Relaxed structures from a DFT study of an O vacancy near the interface of Al2O3 on In0.5Ga0.5As(110)

They can include metastable forms and reference structures, such as a clean host or a free molecule. Learned potentials proposed many of the starting structures, and made any amorphous part.

A periodic cell (Al120As108Ga60H8In48O179, charge -2), relaxed in HSE06:
523
Lattice="11.849 12.4576 0 -11.849 12.4576 0 0.4713 -0.3127 30.4117" pbc="T T T"
As 7.6 7.989 0.073
As 1.615 4 0.179
As 1.66 8.101 0.213
As -4.48 8.181 0.189
As 1.688 16.387 0.225
As -10.288 12.261 0.309
Ga -2.702 18.443 0.318
As 1.733 20.389 0.301
As 1.662 12.261 0.354
As 7.825 16.537 0.45
Ga 3.101 6.037 0.513
As -4.117 16.327 0.533
Ga 8.991 9.898 0.619
Ga -2.77 14.226 0.614
Ga 9.072 14.298 0.633
Ga 3.219 18.328 0.552
Ga -2.947 6.393 0.689
Ga -2.902 9.982 0.699
Ga -9.113 10.161 0.751
As -4.111 12.157 0.845
As 7.784 12.177 0.823
Ga 2.778 10.148 0.901
Ga -9.167 14.383 0.877
Ga 2.77 14.358 0.956
H -3.322 12.188 2.141
H 8.625 12.165 2.084
In 6.22 7.983 2.308
In 0.217 3.998 2.39
In 0.294 8.104 2.443
In 0.236 16.438 2.412
In 0.163 20.445 2.446
In -5.771 8.085 2.471
In 0.186 12.218 2.518
In -5.791 16.384 2.522
In 6.155 16.463 2.527
As -1.466 18.423 2.516
In 0.155 24.654 2.523
As -1.357 1.895 2.635
As 4.485 6.015 2.577
As -1.393 6.088 2.572
As 4.517 10.04 2.62
As -7.478 10.086 2.595
As -1.393 10.111 2.634
As -1.353 14.331 2.622
As -7.469 14.376 2.648
As -1.404 22.547 2.609
In -6.035 12.232 2.683
In 5.891 12.223 2.68
As 4.513 14.404 2.667
As 4.498 18.468 2.651
As 1.702 3.986 4.594
Ga 3.158 6.018 4.644
Ga -2.806 6.054 4.637
As -4.217 8.108 4.601
As 1.764 8.082 4.621
As 7.642 8.071 4.553
Ga 9.007 10.136 4.635
Ga -2.85 10.178 4.645
As 1.766 12.235 4.636
Ga -2.846 14.323 4.631
As -4.201 16.398 4.622
As 1.717 16.403 4.615
As 7.694 16.413 4.642
Ga -2.8 18.471 4.605
As 1.716 20.51 4.586
Ga -8.809 10.144 4.693
Ga 3.133 10.147 4.687
As -10.151 12.238 4.655
As -4.269 12.25 4.663
As 7.629 12.238 4.671
Ga -8.819 14.345 4.72
Ga 3.1 14.349 4.72
Ga 9.024 14.315 4.659
Ga 3.12 18.452 4.685
As -1.467 1.875 6.738
In 0.118 3.963 6.676
As -1.467 6.045 6.722
As 4.476 6.016 6.731
In -5.795 8.101 6.698
In 0.128 8.118 6.659
In 6.078 8.086 6.66
As -7.397 10.176 6.732
As -1.47 10.198 6.702
In 0.147 12.261 6.695
As -1.478 14.316 6.72
In -5.775 16.4 6.714
In 0.112 16.401 6.682
In 6.075 16.41 6.713
As -1.484 18.47 6.719
As 4.47 18.478 6.745
In 0.109 20.54 6.653
As -1.481 22.626 6.705
In 0.106 24.702 6.723
As 4.491 10.173 6.753
In -5.814 12.267 6.773
In 6.071 12.26 6.771
As -7.411 14.345 6.767
As 4.472 14.337 6.78
As 1.696 20.565 8.743
As 1.683 3.967 8.788
Ga -2.833 6.042 8.797
Ga 3.072 6.034 8.765
As -4.198 8.121 8.781
As 1.706 8.118 8.751
As 7.648 8.104 8.771
Ga -8.78 10.18 8.79
Ga -2.834 10.201 8.771
Ga 3.087 10.187 8.796
Ga 9.01 10.183 8.771
As -10.148 12.261 8.802
As -4.213 12.272 8.841
As 1.711 12.264 8.801
As 7.653 12.27 8.848
Ga -2.826 14.335 8.816
Ga 9.023 14.341 8.821
Ga -8.796 14.351 8.825
Ga 3.065 14.351 8.828
As -4.199 16.405 8.814
As 1.683 16.415 8.791
As 7.655 16.416 8.806
Ga -2.831 18.486 8.803
Ga 3.064 18.486 8.776
As 4.462 6.037 10.809
In 0.118 8.137 10.831
In 6.049 8.111 10.847
As -7.385 10.198 10.841
As -1.492 10.213 10.845
As 4.465 18.5 10.807
In 0.113 20.585 10.829
As -1.495 22.662 10.84
As -1.486 1.89 10.918
In 0.115 3.963 10.895
As -1.476 6.049 10.88
In -5.801 8.119 10.856
As 4.47 10.196 10.852
In -5.828 12.3 10.909
In 0.129 12.28 10.892
In 6.026 12.298 10.906
As -1.49 14.346 10.924
As -7.433 14.357 10.904
As 4.424 14.356 10.904
In -5.811 16.406 10.88
In 0.115 16.416 10.898
In 6.037 16.411 10.868
As -1.48 18.498 10.893
In 0.122 24.731 10.892
Ga 8.894 10.247 12.842
Ga -2.904 6.031 12.918
Ga 3.112 6.056 12.862
As 1.747 8.139 12.879
Ga -8.698 10.203 12.933
Ga 3.153 10.204 12.943
Ga -2.949 10.256 12.853
Ga -2.902 18.484 12.938
Ga 3.115 18.517 12.857
As 1.744 20.595 12.874
As 1.746 3.988 12.956
As -4.247 8.124 12.96
As 7.594 8.116 12.958
As -10.094 12.26 12.955
As -4.311 12.321 13.034
As 1.757 12.263 12.96
As 7.539 12.316 13.03
Ga 8.967 14.348 12.992
Ga -8.747 14.358 13.018
Ga -2.878 14.351 13.012
Ga 3.104 14.36 13.016
As -4.274 16.424 13.002
As 1.751 16.447 12.954
As 7.578 16.425 12.982
In -0.03 8.156 14.791
As -1.576 10.223 14.848
In -0.029 20.599 14.793
As -1.578 22.666 14.829
In 11.888 12.239 14.923
In 0.046 12.252 14.934
As -1.378 1.933 14.987
In 0.168 4.013 15.039
As -1.51 6.025 14.95
As 4.371 6.073 14.979
As 4.511 10.242 15.038
As -7.327 10.251 15.019
As -1.376 14.398 15.019
In 0.185 16.468 15.046
As -1.509 18.47 14.974
As 4.391 18.544 14.961
In -5.817 8.125 15.076
In 6.016 8.11 15.069
As -7.387 14.386 15.145
As 4.46 14.381 15.139
In -5.832 16.468 15.139
In 6.007 16.467 15.107
In -5.652 12.357 15.345
In 6.183 12.351 15.333
Ga 2.587 18.787 16.643
Ga 2.561 6.352 16.658
Ga -9.065 9.95 16.737
Ga 2.766 9.962 16.759
Ga -2.891 10.271 16.935
Ga 8.941 10.254 16.9
As -10.133 12.242 16.944
Ga -2.866 6.029 17.024
As 1.707 12.251 16.975
Ga -9.012 14.44 17.018
Ga 2.841 14.449 17.02
As -3.931 16.26 17.007
As 7.906 16.279 16.964
As 1.104 20.659 17.049
As 1.079 8.218 17.061
Ga -2.851 18.463 17.065
As -4.255 8.092 17.211
As 7.586 8.062 17.193
As 1.473 4.175 17.314
Ga 9.569 14.21 17.295
As 1.497 16.629 17.308
As -4.033 12.417 17.43
As 7.805 12.405 17.412
Ga -2.226 14.214 17.361
H -8.331 9.53 18.179
H 3.484 9.531 18.21
H 7.105 16.349 18.244
O 3.583 19.159 18.233
O 3.545 6.709 18.256
O -1.493 10.074 18.326
H -4.73 16.341 18.292
O -1.501 22.503 18.261
O -1.114 2.863 18.442
O -1.05 15.365 18.485
O -1.9 5.601 18.826
O -8.444 13.981 18.909
O 3.42 13.985 18.917
O -1.905 18.061 18.876
O -1.35 13.033 19.005
O 10.493 12.988 18.978
Al -0.56 4.467 19.057
O -6.875 16.632 19.123
O 5.014 16.632 19.118
Al -0.848 11.433 19.241
Al 11.004 11.391 19.186
Al -0.523 16.977 19.151
Al -9.735 12.649 19.298
Al 2.122 12.674 19.326
Al 3.876 20.512 19.349
Al 3.816 5.432 19.408
Al 3.843 8.059 19.374
Al 3.862 17.893 19.394
Al 7.054 8.528 19.636
O -6.57 9.155 19.558
O 5.252 9.152 19.577
Al -4.775 8.554 19.67
O 8.062 9.958 19.668
Al -2.104 21.641 19.709
O 0.81 23.711 19.733
Al -2.089 9.21 19.773
O -3.762 9.978 19.776
O 0.805 11.281 19.793
Al -0.699 1.876 19.933
O -3.053 7.758 19.864
O -3.076 20.201 19.886
Al -0.682 14.373 19.981
Al -7.838 15.257 19.98
Al 4.038 15.268 19.973
O -5.543 11.676 20.103
O 6.285 11.673 20.075
O 1.098 1.439 20.237
O 2.778 4.214 20.201
Al -2.843 6.123 20.235
O -8.605 11.311 20.177
O 3.241 11.33 20.208
O 2.812 16.683 20.181
O 2.28 20.877 20.239
O 2.272 8.452 20.303
O 1.12 13.923 20.273
O 0.667 18.199 20.311
Al -2.852 18.572 20.294
O 0.692 5.805 20.4
O 4.534 6.709 20.424
Al -6.932 10.691 20.356
Al 4.904 10.693 20.378
O -5.916 14.863 20.424
O 5.953 14.867 20.422
Al -5.619 16.582 20.383
Al 6.255 16.59 20.393
O 4.589 19.174 20.396
O -4.486 5.492 20.505
Al 1.911 10.182 20.549
O -4.511 17.938 20.534
Al 1.911 22.605 20.49
O -0.547 21.107 20.587
O -0.931 3.684 20.708
O -0.565 8.641 20.708
O 10.081 10.821 20.737
Al 8.104 11.289 20.746
O -1.741 10.859 20.805
Al -5.52 13.242 20.787
Al 6.313 13.237 20.776
O -0.95 16.127 20.774
Al 0.767 19.919 20.782
Al 0.79 7.49 20.89
Al -3.731 11.293 20.879
O 8.049 13.08 21.096
O -3.796 13.092 21.163
O 6.722 8.04 21.407
O -5.095 8.075 21.444
Al 1.684 17.201 21.444
Al 1.646 4.725 21.458
Al -5.937 6.479 21.572
Al 5.89 6.453 21.562
O -1.168 13.702 21.682
O 10.654 13.732 21.651
O -8.322 14.727 21.664
O 3.568 14.742 21.661
Al 1.838 1.899 21.76
Al 1.881 14.385 21.788
O -2.017 6.03 21.851
O -6.477 17.101 21.852
O 5.427 17.113 21.867
O -2.017 18.463 21.898
Al -0.645 22.462 21.94
Al -0.643 10.052 22.016
O -6.671 12.969 22.039
O -6.856 10.254 22.096
O 4.996 10.265 22.126
O 5.21 12.956 22.063
O 1.211 22.499 22.106
Al -1.647 4.298 22.213
O 1.215 10.05 22.17
Al 9.007 13.966 22.22
Al -2.806 13.94 22.287
Al -1.647 16.737 22.294
O 7.767 10.585 22.382
O 1.112 3.31 22.474
O -4.067 10.646 22.516
O 1.164 15.808 22.488
Al 6.485 9.342 22.563
Al -5.345 9.392 22.615
O 8.738 15.696 22.594
O 2.673 18.023 22.627
O 0.583 19.605 22.56
O 2.598 5.541 22.692
O 0.559 7.173 22.706
O -3.093 15.658 22.676
O -10.451 13.069 22.919
O 1.486 13.066 22.927
Al -1.228 7.259 22.994
Al -0.301 12.967 23.025
Al 11.45 12.957 23.023
Al -7.032 14.524 22.987
Al 4.814 14.526 23.001
O 5.187 19.163 23.146
Al -1.154 19.643 23.069
O 5.175 6.685 23.152
O -1.415 8.987 23.215
O 11.034 11.318 23.241
Al -7.14 11.684 23.171
Al 4.754 11.691 23.243
O -1.367 21.389 23.168
Al 4.287 5.131 23.299
O -0.758 11.349 23.338
Al 4.324 17.602 23.321
O -0.731 4.48 23.692
Al 1.961 9.76 23.747
O 8.944 12.994 23.695
Al 1.963 22.202 23.676
O 2.876 8.271 23.832
O -2.835 13.029 23.802
O -0.737 16.911 23.763
Al 1.942 19.156 23.843
O 2.885 20.733 23.764
Al 1.947 6.715 23.903
Al 7.959 11.488 23.942
O -5.421 14.475 23.89
O 6.445 14.509 23.866
O -7.567 15.981 24.021
O 4.297 15.987 24.039
O -8.658 11.004 24.072
O 3.226 10.963 24.14
O -5.699 11.732 24.141
O -7.784 13.297 24.146
Al 7.582 15.846 24.103
O -5.733 8.807 24.208
O 6.156 8.798 24.18
Al -3.951 11.612 24.191
O 6.258 11.776 24.174
O 4.108 13.268 24.153
Al -4.235 15.757 24.189
O -0.677 1.652 24.326
Al 0.442 3.098 24.256
O -0.523 14.15 24.305
Al 0.531 15.646 24.303
Al 4.522 7.744 24.386
Al -9.53 13.156 24.437
Al 4.487 20.191 24.379
Al 2.366 13.182 24.484
O -1.765 6.784 24.6
Al -1.15 10.152 24.639
Al -1.114 22.582 24.566
O 6.904 17.285 24.658
O -1.757 19.234 24.662
O -4.868 17.217 24.75
O 2.045 2.369 24.906
O 3.568 6.116 24.878
O 0.685 9.784 24.938
O 8.881 10.376 24.919
O 2.109 14.852 24.918
O 3.578 18.59 24.878
O 0.713 22.286 24.869
O -2.982 10.372 24.998
O 0.877 18.828 25.134
Al -0.642 5.426 25.235
Al 9.5 13.836 25.208
Al -2.06 13.894 25.196
Al -6.019 13.104 25.291
Al 5.962 13.207 25.266
O 8.811 15.472 25.335
Al -0.569 17.903 25.344
O 0.881 6.483 25.376
O -2.971 15.388 25.426
Al -8.17 15.358 25.549
Al 3.697 15.442 25.61
O 0.214 3.932 25.821
Al -5.355 8.543 25.917
Al 6.568 8.569 25.901
Al -8.533 11.158 25.895
O -4.31 12.757 25.879
O 7.694 13.026 25.929
O 0.22 16.356 25.915
Al 3.321 11.143 25.966
O -9.782 12.404 25.988
O 2.059 12.383 26.009
O -4.383 7.054 26.09
Al -2.634 7.07 26.133
O -7.092 8.241 26.112
O 4.819 8.261 26.097
O -4.321 19.541 26.117
Al -2.556 19.539 26.209
O -6.945 11.607 26.302
O 4.932 11.582 26.293
O -6.916 14.333 26.337
O 4.974 14.362 26.336
Al 6.746 17.824 26.292
Al -5.013 17.862 26.341
O -1.054 22.907 26.326
O -1.09 10.363 26.44
Al 3.751 5.713 26.607
Al 3.612 18.241 26.641
O 2.968 4.09 26.704
O -1.679 5.706 26.732
Al 9.013 10.188 26.742
Al 0.684 22.527 26.727
O 2.527 9.814 26.811
Al 0.657 10.017 26.788
Al -2.91 10.127 26.799
O -1.643 13.569 26.818
O 10.08 13.971 26.85
O 2.92 16.568 26.771
O -1.707 18.117 26.833
O 2.552 22.333 26.76
O -4.769 9.854 26.924
O 7.146 9.908 26.886
O 5.233 17.964 26.999
O 5.33 5.565 27.052
Al 1.167 6.892 27.126
Al 8.944 15.597 27.14
Al 1.3 3.759 27.201
Al -2.9 15.754 27.174
O -2.342 20.949 27.223
O -2.433 8.399 27.264
Al 1.254 16.244 27.337
O 2.88 7.064 27.4
Al 3.74 8.656 27.478
O 7.652 16.825 27.485
Al 3.681 21.139 27.472
O 0.299 8.341 27.584
Al -3.951 12.827 27.609
O -4.199 16.874 27.591
O 2.844 19.555 27.606
Al -6.121 10.816 27.681
Al 5.767 10.809 27.658
Al -10.106 12.901 27.739
Al 7.901 12.872 27.687
O 0.479 21.044 27.699
O 0.922 2.084 27.775
Al 1.748 12.867 27.783
O 0.931 14.488 27.835
O 0.733 5.339 27.926
O 9.074 11.568 27.925
O 0.486 24.091 27.899
O -2.866 11.468 27.996
O 0.523 11.522 27.951
Al -6.933 13.717 28.078
Al 4.928 13.722 28.072
O -3.803 14.493 28.091
Al -0.784 1.951 28.216
Al -0.804 14.303 28.159
O 8.032 14.511 28.248
O -1.434 15.945 28.179
O 0.744 17.757 28.189
O -1.483 3.59 28.294
Al -1.005 5.279 28.315
O -5.589 12.408 28.29
O 6.276 12.406 28.279
O 3.374 13.033 28.267
O -8.51 13.088 28.297
O 4.754 9.65 28.44
Al 1.203 19.532 28.408
O -7.161 9.676 28.465
Al -1.059 17.805 28.546
Al -1.205 8.294 28.589
Al -1.094 20.814 28.58
Al -1.164 11.513 28.672
Al 10.721 11.585 28.734
Al -4.894 15.73 28.889
Al 6.93 15.807 28.863
O -6.443 15.057 29.015
O 5.415 15.06 29.029
O -1.344 6.652 29.329
O -1.293 9.85 29.446
O -1.192 13.172 29.464
O 10.681 13.264 29.48
O -1.264 22.418 29.455
H 4.614 5.72 29.748
H 4.759 18.094 29.817
